Computed values

Crystal & System & Method & Remark & Result \\
\hline
amorphous Si3N4 with 4.3 NH2 and 4.3 NH per nm², carrying the product of N-H* + Mo(NMe2)4 → N-Mo(NMe2)3* + HNMe2 & reaction Mo(NMe2)3* + H2 → MoH(NMe2)2* + HNMe2, in-plane cell area 1.16 nm², pressure of the gas 10 Pa & transition-state theory on ωB97M-V//r2SCAN+rVV10 & not checked against measurements; a structure isn't fully relaxed; its edge-sharing tetrahedra may be unusually reactive; one patch of a glass that a learned potential made; the reference surface relaxed to a lower form; the slab has a lower form & log10 of the site-normalized net reaction rate in s⁻¹ at 150 °C, with competing channels neglected -9.5; log10 of the site-normalized net reaction rate in s⁻¹ at 250 °C, with competing channels neglected -7.2; log10 of the site-normalized net reaction rate in s⁻¹ at 350 °C, with competing channels neglected -5.7; log10 of the site-normalized net reaction rate in s⁻¹ at 450 °C, with competing channels neglected -4.6 \\
bare (10$\bar{1}$0) surface of wurtzite ZnO & reaction ZnCl2(THF)* + THF(g) → ZnCl2(THF)2* at a top Zn atom (originally bonded to 3 O), cell area 1.34 nm² & ωB97M-V//r2SCAN+rVV10 & not checked against measurements; a state may be metastable & reaction energy for uptake of the ligand -0.76 eV \\